* amorphous gallium-zinc oxide (5:1 Ga:Zn), O atom (bonded to 3 Ga and 1 Zn at 1.86 to 2.20 Å), defect-free, melt-quenched sample 3: HSE06 on r2SCAN geometries (remark: such values missed their lab check; a learned potential made the glass) quadrupole coupling C_Q of ¹⁷O 3.43 MHz
* a-InGaZnO (In:Ga:Zn = 1:1:2), O atom (bonded to 1 In, 1 Ga and 2 Zn at 1.85 to 2.23 Å), defect-free, melt-quenched sample 7: r²SCAN (remark: such values missed their lab check; a learned potential made the glass) quadrupole coupling C_Q of ¹⁷O -3.14 MHz, field-gradient asymmetry η 0.66
* amorphous Ga2O3, O atom (bonded to 3 Ga; 3.83 Å from the defect) at an O vacancy holding one H (charge +1; as H on metal; the missing O was bonded to 3 Ga; nearest metals Ga at 2.0 Å, Ga at 2.0 Å, Ga at 2.2 Å, Ga at 3.1 Å and Ga at 3.3 Å): r²SCAN (remark: such values missed their lab check; a learned potential made the glass) quadrupole coupling C_Q of ¹⁷O 5.82 MHz, field-gradient asymmetry η 0.62
* a-InGaZnO (In:Ga:Zn = 3:1:1), O atom (bonded to 2 In and 2 Zn; 3.03 Å from the defect) at an O vacancy holding one H (charge +1; as H on metal; the missing O was bonded to 2 In and 2 Zn; nearest metals Zn at 1.5 Å, In at 2.2 Å, In at 2.3 Å, Zn at 2.3 Å and Zn at 3.4 Å): r²SCAN (remark: such values missed their lab check; a learned potential made the glass) quadrupole coupling C_Q of ¹⁷O -2.11 MHz, field-gradient asymmetry η 0.32
* amorphous Ga-Zn oxide (Ga:Zn = 1:5), O atom (bonded to 1 Ga and 3 Zn; 2.86 Å from the defect) at an O vacancy holding one H (charge +1; as H on metal; the missing O was bonded to 1 Ga and 2 Zn; nearest metals Zn at 1.7 Å, Zn at 1.9 Å, Ga at 2.4 Å, Zn at 2.8 Å and Zn at 2.8 Å): r²SCAN (remark: such values missed their lab check; a learned potential made the glass) quadrupole coupling C_Q of ¹⁷O -3.22 MHz, field-gradient asymmetry η 0.86
* amorphous Ga-Zn oxide (Ga:Zn = 1:1), O atom (bonded to 1 Ga and 3 Zn; 2.96 Å from the defect) at an O vacancy with one H 4.0 Å away (charge -1; as H on metal; the missing O was bonded to 2 Ga and 2 Zn; the metals nearest to the vacant site are Ga at 1.3 Å, Zn at 1.8 Å, Zn at 2.1 Å, Zn at 3.2 Å and Zn at 3.4 Å): LAK on r2SCAN geometries (remark: such values missed their lab check; a learned potential made the glass; metals trap two of the electrons) quadrupole coupling C_Q of ¹⁷O 2.64 MHz
* a-InGaZnO (In:Ga:Zn = 1:4:1), O atom (bonded to 3 Ga and 1 Zn; to 3 Ga without the defect; 3.20 Å from the defect) at an O vacancy holding two H (charge +2; as one H on metal and a hydroxyl; the missing O was bonded to 1 In, 1 Ga and 1 Zn; nearest metals Ga at 2.1 Å, Zn at 2.2 Å, In at 2.7 Å, Ga at 2.8 Å and Zn at 3.1 Å): r²SCAN (remark: such values missed their lab check; a learned potential made the glass) quadrupole coupling C_Q of ¹⁷O -2.69 MHz, field-gradient asymmetry η 0.78
* amorphous gallium-zinc oxide (2:1 Ga:Zn), O atom (bonded to 2 Ga and 2 Zn; 3.28 Å from the defect) at interstitial H (charge -1; as H on metal; nearest metals Zn at 1.6 Å, Ga at 1.9 Å, Ga at 2.9 Å, Ga at 2.9 Å and Ga at 3.0 Å): LAK on r2SCAN geometries (remark: such values missed their lab check; a learned potential made the glass; usually not the lowest form at this charge) quadrupole coupling C_Q of ¹⁷O 1.83 MHz
* amorphous In-Ga-Zn oxide (In:Ga:Zn = 4:1:1), O atom (bonded to 4 In; 2.90 Å from the defect) at an O vacancy with one H 2.9 Å away (charge -1; as H on metal; the missing O was bonded to 3 In and 1 Zn; the metals nearest to the vacant site are In at 1.9 Å, In at 2.1 Å, Zn at 2.2 Å, In at 2.2 Å and In at 3.6 Å): r²SCAN (remark: such values missed their lab check; a learned potential made the glass; it may ionize in a larger cell; metals trap two of the electrons, and in HSE06 such forms are almost never as stable as charge +1) quadrupole coupling C_Q of ¹⁷O 1.02 MHz, field-gradient asymmetry η 0.28
* a-InGaZnO (In:Ga:Zn = 1:3:2), O atom (bonded to 2 Ga and 1 Zn at 1.84 to 1.90 Å), defect-free, melt-quenched sample 8: r²SCAN (remark: such values missed their lab check; a learned potential made the glass) quadrupole coupling C_Q of ¹⁷O 5.77 MHz, field-gradient asymmetry η 0.28
* amorphous indium-gallium oxide (1:5 In:Ga), O atom (bonded to 3 Ga at 1.87 to 1.92 Å), defect-free, melt-quenched sample 3: HSE06 on r2SCAN geometries (remark: such values missed their lab check; a learned potential made the glass) quadrupole coupling C_Q of ¹⁷O 5.51 MHz
* a-InGaZnO (In:Ga:Zn = 1:3:6), O atom (bonded to 2 Ga and 1 Zn; 3.37 Å from the defect) at interstitial H (charge -1; as a hydroxyl; nearest metals Zn at 2.5 Å, Ga at 2.5 Å, Zn at 2.5 Å, Ga at 2.7 Å and Zn at 3.0 Å): HSE06 on r2SCAN geometries (remark: such values missed their lab check; a learned potential made the glass; metals trap two of the electrons, and in HSE06 such forms are almost never as stable as charge +1; includes a lasting rearrangement of the glass) quadrupole coupling C_Q of ¹⁷O 5.82 MHz
* a-InGaZnO (In:Ga:Zn = 1:2:1), O atom (neighbours Ga at 1.79 Å (which has 4 O), In at 2.03 Å (4 O), Zn at 2.12 Å (4 O); 2.84 Å from the defect) at interstitial H (charge -1; as H on metal; nearest metals Ga at 1.7 Å, In at 2.1 Å, Zn at 3.5 Å, Ga at 3.6 Å and Ga at 3.8 Å): HSE06 on r2SCAN geometries (remark: such values missed their lab check; a learned potential made the glass; usually not the lowest form at this charge; includes a lasting rearrangement of the glass) quadrupole coupling C_Q of ¹⁷O 4.77 MHz, field-gradient asymmetry η 0.84
* amorphous indium-zinc oxide (1:2 In:Zn), O atom (bonded to 3 In and 1 Zn; to 2 In and 1 Zn without the defect; 3.34 Å from the defect) at an O vacancy holding two H (charge 0; as two H on metals; the missing O was bonded to 1 In and 3 Zn; nearest metals Zn at 1.8 Å, In at 1.8 Å, Zn at 2.2 Å, Zn at 2.7 Å and In at 3.2 Å): LAK on r2SCAN geometries (remark: such values missed their lab check; a learned potential made the glass) quadrupole coupling C_Q of ¹⁷O 1.79 MHz
* a-InGaZnO (In:Ga:Zn = 2:1:2), O atom (bonded to 1 Ga and 2 Zn at 1.82 to 2.00 Å), defect-free, melt-quenched sample 5: r²SCAN (remark: such values missed their lab check; a learned potential made the glass) quadrupole coupling C_Q of ¹⁷O -2.14 MHz, field-gradient asymmetry η 0.81
* amorphous indium-zinc oxide (2:1 In:Zn), O atom (bonded to 3 In and 1 Zn at 1.97 to 2.28 Å), defect-free, melt-quenched sample 8: HSE06 on r2SCAN geometries (remark: such values missed their lab check; a learned potential made the glass) quadrupole coupling C_Q of ¹⁷O -2.15 MHz
* amorphous In-Ga oxide (In:Ga = 2:1), O atom (bonded to 3 In and 1 Ga; 3.00 Å from the defect) at an O vacancy holding two H (charge +2; as one H on metal and a hydroxyl; the missing O was bonded to 2 In and 1 Ga; nearest metals Ga at 1.9 Å, In at 2.2 Å, In at 2.2 Å, In at 3.4 Å and In at 3.7 Å): r²SCAN (remark: such values missed their lab check; a learned potential made the glass) quadrupole coupling C_Q of ¹⁷O -3.19 MHz, field-gradient asymmetry η 0.53
* a-InGaZnO (In:Ga:Zn = 2:3:1), O atom (bonded to 2 In and 2 Ga at 1.93 to 2.26 Å), defect-free, melt-quenched sample 5: HSE06 on r2SCAN geometries (remark: such values missed their lab check; a learned potential made the glass) quadrupole coupling C_Q of ¹⁷O 2.43 MHz
* a-InGaZnO (In:Ga:Zn = 3:1:2), O atom (bonded to 1 In, 1 Ga and 2 Zn; 3.41 Å from the defect) at an O vacancy holding one H (charge -1; as H on metal; the missing O was bonded to 1 In and 2 Zn; nearest metals Zn at 1.8 Å, In at 1.9 Å, Zn at 1.9 Å, In at 3.1 Å and Ga at 3.5 Å): LAK on r2SCAN geometries (remark: such values missed their lab check; a learned potential made the glass; it may ionize in a larger cell; metals trap two of the electrons, and in HSE06 such forms are almost never as stable as charge +1; the sign means little, as η is near 1) quadrupole coupling C_Q of ¹⁷O -2.09 MHz
* amorphous In-Ga-Zn oxide (In:Ga:Zn = 1:1:4), O atom (bonded to 1 In and 3 Zn; 3.65 Å from the defect) at an O vacancy with one H 2.9 Å away (charge -1; as H on metal; the missing O was bonded to 4 Zn; the metals nearest to the vacant site are Zn at 1.1 Å, Zn at 1.6 Å, Zn at 2.2 Å, Zn at 3.2 Å and Zn at 3.3 Å): HSE06 on r2SCAN geometries (remark: such values missed their lab check; a learned potential made the glass; metals trap two of the electrons, and in HSE06 such forms are almost never as stable as charge +1; includes a lasting rearrangement of the glass) quadrupole coupling C_Q of ¹⁷O 1.81 MHz
* a-InGaZnO (In:Ga:Zn = 2:1:3), O atom (bonded to 2 In and 2 Zn; 2.78 Å from the defect) at an O vacancy holding one H (charge +1; as H on metal; the missing O was bonded to 2 In and 1 Ga; nearest metals In at 2.1 Å, In at 2.3 Å, Ga at 2.7 Å, Zn at 3.0 Å and Ga at 3.2 Å): HSE06 on r2SCAN geometries (remark: such values missed their lab check; a learned potential made the glass; includes a lasting rearrangement of the glass) quadrupole coupling C_Q of ¹⁷O 3.51 MHz
* amorphous indium-gallium oxide (1:2 In:Ga), O atom (bonded to 3 Ga; 3.78 Å from the defect) at interstitial H (charge +1; as a hydroxyl; nearest metals Ga at 2.4 Å, Ga at 2.5 Å, In at 3.0 Å, Ga at 3.2 Å and Ga at 3.3 Å): HSE06 on r2SCAN geometries (remark: such values missed their lab check; a learned potential made the glass; includes a lasting rearrangement of the glass) quadrupole coupling C_Q of ¹⁷O 4.35 MHz
* low-density amorphous InGaZnO4 (5.53 g/cm³), O atom (of a hydroxyl; neighbours In at 2.09 Å (which has 5 O), In at 2.18 Å (5 O); H at 0.968 Å; 0.97 Å from the defect) at interstitial H (charge +1; as a hydroxyl; nearest metals In at 2.5 Å, In at 2.6 Å, Ga at 2.9 Å, In at 3.2 Å and In at 3.5 Å): HSE06 on r2SCAN geometries (remark: such values missed their lab check; a learned potential made the glass; the sign means little, as η is near 1) quadrupole coupling C_Q of ¹⁷O -6.68 MHz, field-gradient asymmetry η 0.99
* a-InGaZnO (In:Ga:Zn = 5:1:3), O atom (bonded to 2 In and 1 Zn at 1.89 to 2.12 Å), defect-free, melt-quenched sample 5: r²SCAN (remark: such values missed their lab check; a learned potential made the glass) quadrupole coupling C_Q of ¹⁷O 4.29 MHz, field-gradient asymmetry η 0.16
* amorphous indium-gallium oxide (3:1 In:Ga), O atom (neighbours In at 2.09 Å (which has 5 O), In at 2.11 Å (6 O), In at 2.27 Å (6 O), In at 2.40 Å (6 O); 2.71 Å from the defect) at interstitial H (charge -1; as H on metal; nearest metals Ga at 1.6 Å, In at 2.4 Å, In at 3.1 Å, In at 3.3 Å and Ga at 3.6 Å): LAK on r2SCAN geometries (remark: such values missed their lab check; a learned potential made the glass; usually not the lowest form at this charge; includes a lasting rearrangement of the glass) quadrupole coupling C_Q of ¹⁷O -1.91 MHz, field-gradient asymmetry η 0.68
* amorphous indium-zinc oxide (1:1 In:Zn), O atom (bonded to 2 In and 2 Zn; 2.43 Å from the defect) at an O vacancy (charge +2; the missing O was bonded to 2 In and 2 Zn; nearest metals In at 2.1 Å, In at 2.2 Å, Zn at 2.4 Å, Zn at 2.7 Å and Zn at 3.3 Å): HSE06 on r2SCAN geometries (remark: such values missed their lab check; a learned potential made the glass) quadrupole coupling C_Q of ¹⁷O 2.41 MHz
* amorphous indium-gallium oxide (1:1 In:Ga), O atom (bonded to 3 Ga; 3.79 Å from the defect) at two interstitial H from a split H2 (charge 0; as one H on metal and a hydroxyl; the metals nearest to either H are In at 1.8 Å, Ga at 2.3 Å, In at 2.7 Å, In at 2.7 Å and In at 2.8 Å): r²SCAN (remark: such values missed their lab check; a learned potential made the glass) quadrupole coupling C_Q of ¹⁷O 6.12 MHz, field-gradient asymmetry η 0.48